DFT results

Compound & Symmetry & System & Theory & Result \\
\hline
orthorhombic Rb$_{2}$HfO$_{3}$ & Cmcm & - & DFT (r2SCAN) & calculated E$_{gap}$ 4.22 eV \\
orthorhombic ReCoB & Pnma & no spin & DFT (r2SCAN) & formation energy per atom -0.22 eV/atom \\
hexagonal PaN & P6$_{3}$/mmc & - & DFT (r2SCAN) & density 13.29 g cm⁻³; energy above the lowest-energy combination of other phases 158 meV/atom; cohesive energy E$_{c}$ 7.21 eV/atom; N(E$_{F}$) 0.51 per eV per atom \\
trigonal Rb$_{2}$CrF$_{6}$ & P$\bar{3}$m1 & - & DFT (PBE) & density 3.65 g cm⁻³; cohesive energy E$_{c}$ 4.15 eV/atom \\
tetragonal ScUO$_{4}$ & I4$_{1}$/amd & - & DFT (r2SCAN) & density 8.24 g cm⁻³; energy above the lowest-energy combination of other phases 37 meV/atom; cohesive energy E$_{c}$ 7.11 eV/atom \\
triclinic LiMnBO$_{3}$ & P$\bar{1}$ & - & r2SCAN+U & magnetization M 0.00 Bohr magnetons per atom \\
orthorhombic Na$_{2}$AuTl & Pnma & - & DFT (r2SCAN) & V/N 24.5 Å^3/atom \\
orthorhombic LiFeVO$_{4}$ & Cmcm & - & DFT (r2SCAN) & V/N 10.8 Å^3/atom \\